Simulation summary

LC-ωPBE-D3(BJ)/SMD//B3LYP-D4 predicts that the hydrolysis of the Si–Cl bond of SiCl(OH)$_2$-Cl in water (associative route in pure H₂O, 3 explicit waters in addition to the reactants) (remark: this method missed its lab check; the change with temperature is unreliable) has a log10 of the Eyring rate per bond in s⁻¹ (80 °C, in pure water) of 5.6 and a log10 of the Eyring rate per bond in s⁻¹ (160 °C, in pure water) of 5.5.
transition-state theory on r2SCAN+rVV10 predicts that Mo(C6H6)2 adsorbed on a full inhibitor layer of bis(dimethylamino)dimethylsilane (bound by SiMe2(NMe2)2 + H* → SiC4H12N* + C2H7N; 1.8 per nm²), less one molecule per cell, on amorphous Al2O3 with 7.2 OH per nm² (1.11 nm² cell, gas at 10 Pa) (remark: not checked against measurements; a structure isn't fully relaxed; one patch of a glass that a learned potential made; the slab has a lower form; with estimated vibrations) has a log10 of the equilibrium fractional coverage by the intact molecule, ignoring reactions (250 °C) of -3.3.
optB88-vdW//rev-vdW-DF2 gives the reaction CCCC* → 2 C2* on Al-terminated θ-CuAl2(001) (remark: the same calculation in rev-vdW-DF2 missed its lab check; the surface itself rearranges) an activation barrier from the adsorbed reactant of 1.06 eV.
transition-state theory on ωB97M-V//r2SCAN+rVV10 gives the reaction N-H* + Hf(NO3)4 → N-Hf(NO3)3* + HNO3 on amorphous Si3N4 with 4.3 NH2 and 4.3 NH per nm² (1.16 nm² cell, gas at 10 Pa) (remark: r2SCAN+rVV10 missed its lab check on sticking probabilities; crowded by its periodic images; its edge-sharing tetrahedra may be unusually reactive; one patch of a glass that a learned potential made; the slab has a lower form) a log10 of the net rate per site in s⁻¹, ignoring competing reactions (150 °C) of -1.3, a log10 of the net rate per site in s⁻¹, ignoring competing reactions (250 °C) of 1.4, a log10 of the net rate per site in s⁻¹, ignoring competing reactions (350 °C) of 2.3 and a log10 of the net rate per site in s⁻¹, ignoring competing reactions (450 °C) of 1.6.
rev-vdW-DF2 predicts that Ir(acac)(CO)/Ir(111) (acac: acetylacetonate) (remark: this method missed its lab check) has a formation energy (against Ir(s), CH4(g), H2O(g) and H2(g)) of 6.11 eV.
ωB97M-V without VV10//ωB97X-D3(BJ) gives gaseous [GaBr3]2 (name: gallium tribromide dimer) (remark: not checked against measurements) a mean static electronic polarizability of 27.1 Å³.
r2SCAN meta-GGA gives a free-standing 1.68 nm thick (10-10) film of MoP [P-6m2] (12 atomic layers, unlike faces with the top one P-terminated, 300 K, current along [0001], by projection on atomic spheres) a share of the ballistic conductance (layer 7 from the top, P) of 1.0 %, a share of the ballistic conductance (layer 8 from the top, Mo) of 13.0 %, a share of the ballistic conductance (layer 9 from the top, P) of 0.8 %, a share of the ballistic conductance (layer 10 from the top, Mo) of 7.3 %, a share of the ballistic conductance (layer 11 from the top, P) of 1.0 % and a share of the ballistic conductance (layer 12 from the top, Mo) of 19.2 %.
DFT (PBEsol) gives the band of the O-H stretch of hydrogen-bonded OH bonded to Hf and Si (one mode per cell) at the reacting site after the step O-H* + HfCl4 → O-HfCl3* + HCl on amorphous SiO$_2$ surface with 4.1 OH groups per nm² (computational cell 1.5 nm² in area) (remark: not checked against measurements; one small patch, and a learned potential made the glass; the product may have lower forms) an infrared intensity (per cell, field normal to the surface) of 81 km/mol.
PBEsol ΔSCF on r2SCAN+rVV10 geometries predicts that a Si atom (in C3H9Si; bonded to 3 C, and to Si of the surface) of reacted SiMe3(NHSiMe3) (split into C3H9Si (on Si) and C3H10NSi (on Si)) on bare Si(100) in the p(2×2) buckled-dimer reconstruction (adsorbed at an areal density of 0.85/nm²) (remark: its lab check passed, but had no case like this; other products may be lower) has a core-level Si 2p3/2 binding energy (from the vacuum level of the adsorbate-free surface, calibrated to one measured line) of 104.85 eV and a core-level Si 2p3/2 binding-energy shift (relative to the substrate's own line) of 0.51 eV.
r2SCAN meta-GGA predicts that an O interstitial adjacent to Al at the Ga position in IGZO [P2/m, No. 10] (ordered-cation model, ground-state structure for each q) (remark: not checked against measurements) has a relaxation volume (charge 0) of 6.5 Å³, a slope of the formation energy with tensile biaxial strain in the (001) plane (charge 0) of -6 meV/% and a slope of the formation energy with tensile strain under uniaxial stress along [100] (charge 0) of -26 meV/%.
r2SCAN+rVV10 on rescaled rev-vdW-DF2 geometries gives substitutional F at the Co site 4.1 Å below the Al/Co-terminated CoAl(110) surface (F shifts off the site during geometry optimization) (remark: the same calculation in rev-vdW-DF2 missed its lab check on pure metals; the slab may have a lower magnetic state) a substitution energy (F taken from gaseous HF minus ½ H2, Co returned to ferromagnetic solid Co) of 2.61 eV.
optB88-vdW//rev-vdW-DF2 predicts that the reaction dmpd* → CH3C(CH)CHC(CH2)CH3* + H* on Ru(0001) (dmpd: 2,4-dimethylpentadienyl) (remark: not checked against measurements) has a reaction energy (each species adsorbed separately) of -0.41 eV.
optB88-vdW//r2SCAN+rVV10 gives MoO2Cl2 adsorbed on a full inhibitor layer of pivalic acid (bound by tBuCOOH → C5H9O* + O* + ½ H2; 2.6 per nm²) on bare Mo(110) (1.54 nm² cell) (remark: not checked against measurements; it binds more strongly between the inhibitors) a molecular adsorption energy (negative if bound) of -0.53 eV.
optB88-vdW//rev-vdW-DF2 predicts that CH$_3$CH(CH$_3$)O transfer from adsorbed AlH(CH$_3$CH(CH$_3$)O) to the Al-terminated Al$_3$Ti(110) surface (leaving adsorbed AlH) (remark: this method puts whole depositions too far uphill) has a reaction energy (each species adsorbed separately) of 0.44 eV.
ωB97M-V//ωB97X-D3(BJ) predicts that gaseous Cu(acac)(PH3) (name: (acetylacetonato)(phosphine)copper) has a change in the cation's energy on relaxing from the neutral's geometry of -0.55 eV.
RPBE predicts that C diffusion along the coincidence interface of Rh(111) with Si-terminated 3C-SiC(111) (matched at 4:3 surface cells, rotated by 30°, SiC strained by 0.7% and 0.7%) (remark: the same calculation in r2SCAN missed its lab check; an idealized interface) has an activation energy including any defect formation (along [-101]) of 1.31 eV, an activation energy including any defect formation (along [1-21]) of 1.31 eV, an activation energy in the easiest direction minus the bulk's of -0.23 eV and an activation energy in the easiest direction minus the bulk's, plus the segregation energy of -0.60 eV.
scalar-relativistic LDA gives a single gas-phase pair of neutral Hg and Tl atoms (zero of energy at infinitely separated atoms, lowest electronic state obtained) (remark: not checked against measurements; lacks spin-orbit coupling, which matters here) an interaction energy (1.2 Å apart) of 169.7 eV, an interaction energy (1.3 Å apart) of 112.0 eV, an interaction energy (1.4 Å apart) of 73.58 eV, an interaction energy (1.5 Å apart) of 48.34 eV, an interaction energy (1.6 Å apart) of 31.34 eV and an interaction energy (1.8 Å apart) of 12.84 eV.
optB88-vdW//rev-vdW-DF2 gives SiHBr$_2$* dissociation into SiBr$_2$* and H* on the Si-terminated C49-TiSi$_2$(021) surface (a < c < b) (remark: the same calculation in rev-vdW-DF2 missed its lab check) an activation barrier from the adsorbed reactant of 0.43 eV.
r2SCAN meta-GGA predicts that one sulfur atom captured by a single vacancy in copper [Fm$\bar{3}$m, No. 225] (S neighboring 12 Cu, incl. vacancy formation, μ_S from S$_2$(g)) (remark: not checked against measurements) has a solution energy (without zero-point energy) of 0.07 eV and a solution energy (with zero-point energy) of 0.07 eV.
RPBE//rev-vdW-DF2 predicts that Hf$_5$Si$_3$ [P6$_3$/mcm, No. 193] has a formation energy of -0.7 eV per atom. Experimentally, Hf5Si3 (P63/mcm) has a formation enthalpy of -133.5 kcal/mol (298 K).
r2SCAN+rVV10//rev-vdW-DF2 predicts that the dissociation of adsorbed CH$_3$C(CH$_2$)N into adsorbed CH$_3$CCH$_2$ and adsorbed N on the N-terminated (10$\bar{1}$1) surface of ε-TaN (remark: not checked against measurements) has a reaction energy (each species adsorbed separately) of -0.15 eV.
CCSD(T)//ωB97X-D3(BJ) gives the gas-phase dissociative ionization e⁻ + Se(OH)(OEt) → Se(OEt) + OH⁺ + 2 e⁻ (remark: not checked against measurements) a thermochemical threshold energy at 0 K of 15.83 eV.
HSE06 ΔSCF on r2SCAN geometries predicts that an O atom (of a hydroxyl; neighbours Ga at 1.88 Å (which has 4 O), In at 2.15 Å (4 O); H at 0.966 Å; 0.97 Å from the defect) at interstitial H (charge -1; as a hydroxyl; nearest metals Ga at 2.4 Å, In at 2.6 Å, Zn at 2.9 Å, Ga at 3.1 Å and Ga at 3.3 Å) in amorphous In-Ga-Zn oxide (In:Ga:Zn = 1:1:2) (remark: a learned potential made the glass; metals trap two of the electrons, and in HSE06 such forms are almost never as stable as charge +1; includes a lasting rearrangement of the glass; without the cell's charged background, about 0.2 eV higher per unit of positive charge) has a core-level O 1s binding-energy shift (relative to its element's mean in the defect-free film) of 1.64 eV.
B2GP-PLYP-D3(BJ)//ωB97X-D3(BJ) gives the gas-phase dissociative ionization e⁻ + IrS → Ir⁺ + S + 2 e⁻ (remark: not checked against measurements; includes a large, rough spin-orbit shift; a ground state's spin is unsure) a thermochemical threshold energy at 0 K of 13.15 eV.
rev-vdW-DF2 gives CH$_3$CH$_2$CH$_2$C on Ni(111) a net Bader charge on the adsorbate of -0.29 e, a work function change on adsorption (one adsorbate per 0.85 nm²) of -0.70 eV and a highest harmonic wavenumber of the adsorbate of 3008 cm-1.
ωB97M-V/SMD//B3LYP-D4 with 12 explicit outer waters predicts that [Pb(C$_5$H$_7$O$_2$)(H$_2$O)$_3$]⁺(aq) (roughly square pyramidal, singlet, ligand bound by 2 carbonyl O; ligand, in any protonation state: acetylacetonate) has a total intrinsic atomic orbital charge on the outer waters of 0.11 e.
CCSD(T)//ωB97X-D3(BJ) predicts that dissociative electron attachment to gas-phase WH$_2$Cl$_2$ yielding WH$_2$Cl⁻ + Cl (remark: not checked against measurements) has a thermochemical threshold energy at 0 K of 2.80 eV.
ωB97M-V//ωB97X-D3(BJ) predicts that the gas-phase dissociation BCl3(OMe2) → BCl2(OMe2) + Cl (remark: not checked against measurements) has a bond dissociation energy at 0 K of 5.06 eV.
r2SCAN meta-GGA predicts that an O atom (bonded to 4 In; 3.54 Å from the defect) at interstitial H (charge +1; as a hydroxyl; nearest metals In at 2.3 Å, In at 2.6 Å, In at 2.7 Å, In at 2.7 Å and Ga at 3.0 Å) in amorphous multicomponent oxide with In, Ga and Zn cations in a mole ratio of 2:2:1 (remark: not checked against measurements; a learned potential made the glass; includes a lasting rearrangement of the glass; without the cell's charged background, about 0.2 eV higher per unit of positive charge; with the core hole its sign may differ) has an initial-state O 1s binding-energy shift (relative to its element's mean in the defect-free film) of 0.28 eV and an initial-state O 1s binding-energy shift (relative to the same atom without the defect) of -0.01 eV.
transition-state theory on optB88-vdW//r2SCAN+rVV10 gives the reaction O-H* + Ru(PhEt)(Et-chd) → O-Ru(PhEt)(Et-chd·H)* (Ru(PhEt)(Et-chd) = (1-ethyl-1,4-cyclohexadiene)(ethylbenzene)ruthenium) on OH-terminated amorphous HfO$_2$ (6.7 OH nm⁻²) (surface cell area 1.19 nm², p = 10 Pa) (remark: r2SCAN+rVV10 missed its lab check on sticking probabilities; a lower path may exist; a structure isn't fully relaxed; crowded by its periodic images; one patch of a glass that a learned potential made; the product can fall back, so it assumes a further step that takes 1 s) a log10 of the net rate per site in s⁻¹, ignoring competing reactions (150 °C) of -7.3, a log10 of the net rate per site in s⁻¹, ignoring competing reactions (250 °C) of -7.2, a log10 of the net rate per site in s⁻¹, ignoring competing reactions (350 °C) of -8.6 and a log10 of the net rate per site in s⁻¹, ignoring competing reactions (450 °C) of -9.7.
r2SCAN + T-matrix gives La on Al's site in zinc-blende AlAs [F-43m] (neutral) (remark: not checked against measurements) a resonant phonon-scattering frequency of 1.0 THz.
HSE06 ΔSCF predicts that an Al atom (bonded to 3 O at 1.80 to 1.88 Å and 1 C at 1.99 Å; 3.1 Å from the defect's centre; 0.9 Å into the amorphous Al2O3 from the interface at the C face (000-1) of 4H-SiC) at a C dangling bond (backed by three Si) (charge 0; spin moment 1 μB; 1.1 Å into the 4H-SiC from the interface at the C face (000-1) of 4H-SiC) in a stack of Al$_2$O$_3$ on a 4H-SiC(0001) substrate (remark: atoms' shifts narrowly missed their lab check; one small model of the interface; the mean of any spin-split line; the frozen core made Al's shifts 12% off in test molecules) has a core-level Al 2p binding-energy shift (relative to the mean line inside the amorphous Al2O3 without the defect) of -0.40 eV.